Computed values

PBEsol on HSE06 geometries gives the Cd_Ga–Mg_Ga center in wurtzite gallium nitride (charge 0, spin 1, about Cs symmetry, nucleus: Ga with 4 N at 1.90 to 1.95 Å, 3.98 Å from the atom with the most spin, mean of 2 alike) a nuclear quadrupole coupling constant (NQCC) of gallium-69 of 12.3 MHz and an integrated spin magnetization in the atom's Voronoi volume of 0.000 electrons.